DFT results

When Mg on Ga's site next to Zn on Ga's site in wurtzite GaN (space group P63mc) (net spin 2 μB at charge 0 and 1 μB at charge -1) is calculated with DFT-HSE06 (remark: depends on the cell's size; such values missed their lab check), the full width at half maximum of the emission band at 0 K for electron capture at charge 0 is 0.29 eV.
We ran DD-r2SCAN on a Ni interstitial defect (Ni$_{\mathrm{i}}$) in monoclinic hafnium(IV) oxide (M$_{tot}$ = 0 μ_B at q = +2, M$_{tot}$ = 1 μ_B at q = +1) (remark: a lower electronic state was found; the host also self-traps holes; such values missed their lab check) and found that its photoluminescence linewidth at 0 K for recombination of a valence-band hole with the defect in charge state +1 is 0.62 eV.